| Compound | Functional | Shortest distance across [Å] | Interface dipole [eV] |
|---|---|---|---|
| Cmcm TiSi₂ (010)/Ia3̄d Gd₃Ga₅O₁₂ (110) interface | r2SCAN+rVV10 | 1.78 | 1.89 |